Compound  Space group  Functional  Average DOS within approximately ±0.2 eV of the Fermi level [states/eV per atom]
SnMoSe₄  #187  RPBE  0.295
Ti2ZrWSi4  Pm  r2SCAN+rVV10  0.493